vdW-DF-C09 predicts that the (010) surface of WV2IrO8 (Imm2) (9.9 Å film) has a computed electronic band gap of 0.00 eV.
HSE predicts that Ag5 Mg1 Pd6 (010) (#65) (12.0 Å thick film) has a computed electronic band gap of 0.00 eV.
SOGGA gives ordered Mg0.5Cd0.5Te0.5S0.5 (#8) a computed electronic band gap of 1.23 eV.
GGA-PBEsol predicts that Ag1 Ba1 Si1 (11-20) (#194) (4.4 Å thick film) has a computed electronic band gap of 0.00 eV.
HISS predicts that a freestanding sheet of Nb1 S2 (#160) (4-layer) has a computed electronic band gap of 0.00 eV. Measurements on bulk Nb1 S2 (phase not stated) find a band gap of 0 eV (a metal, no gap).
HSE12s predicts that the (100) surface of RuNiSi (Pnma) (8.2 Å film) has a computed electronic band gap of 0.00 eV.
HSE gives Mo1 Si1 Zr1 (001) (#62) (16.3 Å thick film) a computed electronic band gap of 0.00 eV.
PBEsol+D3 predicts that ordered Mg0.25Zn0.25Hg0.5S0.25Te0.75 (#38) has a computed electronic band gap of 0.00 eV.
r²SCAN predicts that Sn4 Zn1 (110) (#68) (11.3 Å thick film) has a computed electronic band gap of 0.00 eV.
r²SCAN predicts that the (010) surface of MnBiS2Cl (Pnma) (7.7 Å film) (remark: not the ground state) has a computed electronic band gap of 1.59 eV.
HSE12 gives B2 Nb1 Ni1 (001) (#62) (8.1 Å thick film) a computed electronic band gap of 0.00 eV.
HISS predicts that Ir1 Si2 Ti2 (100) (#127) (12.2 Å thick film) has a computed electronic band gap of 0.00 eV.
GGA-PBEsol gives Cl1 I2 In1 Pb1 (#63) a computed electronic band gap of 2.02 eV.
M08-HX gives Ag2 Hg1 S3 Si1 Te1 (#8) a computed electronic band gap of 3.59 eV.
r2SCAN+rVV10 gives a sheet of NbSe2IBr (P-1) (2 layers) a computed electronic band gap of 1.25 eV.
r²SCAN predicts that Co3 Cu5 (11-20) (#166) (6.2 Å thick film) has a computed electronic band gap of 0.00 eV.
sX-LDA gives Mn1 Pt1 Se4 (#12) (remark: not the ground state) a computed electronic band gap of 0.00 eV.
LDA gives a freestanding sheet of Ga5 In1 S2 Te4 (#8) (3-layer) a computed electronic band gap of 0.96 eV.
HISS gives B1 Cr1 W1 (100) (#71) (7.6 Å thick film) a computed electronic band gap of 0.00 eV.
HSE gives O1 Sn1 (010) (#19) (13.6 Å thick film) a computed electronic band gap of 1.77 eV. Measurements on bulk O1 Sn1 (P4/nmm) find a band gap of 0.7 eV (indirect, approximate).
HISS gives Ba2 Se3 (010) (#2) (14.7 Å thick film) a computed electronic band gap of 2.64 eV.
rVV10+SOC predicts that Se4 V1 Zr1 (#10) has a computed electronic band gap of 0.00 eV.
HSE predicts that B2 Gd1 Ru2 (010) (#70) (4.4 Å thick film) has a computed electronic band gap of 0.00 eV.
HISS+SOC predicts that a (100)-oriented slab of C4 Ta1 V5 (approximately 12 Å thick, indexed in the unit cell of the ordered structure) has a computed electronic band gap of 0.00 eV.
HISS predicts that the (100) surface of FrAgF5 (C2/m) (4.4 Å film) has a computed electronic band gap of 0.00 eV.
HSE predicts that N4 Sc4 Ti1 (100) (#87) (7.0 Å thick film) has a computed electronic band gap of 0.00 eV.
HSEsol gives As1 Rh1 Zr1 (10-10) (#189) (22.9 Å thick film) a computed electronic band gap of 0.00 eV.
HISS predicts that ordered YCuGe0.5Sn0.5 (11-20) (#156) (6.5 Å thick film) has a computed electronic band gap of 0.00 eV.
LDA predicts that ordered Rb0.5K2.5As (11-20) (#156) (14.4 Å thick film) has a computed electronic band gap of 0.00 eV.
HISS gives Cu1 S3 Sr1 Y1 (#11) a computed electronic band gap of 2.07 eV.
HSE gives Nb1 Ni2 Pt6 (#12) a computed electronic band gap of 0.00 eV.
TASK predicts that Nb2 Re1 Se8 Sn1 (#8) has a computed electronic band gap of 0.00 eV.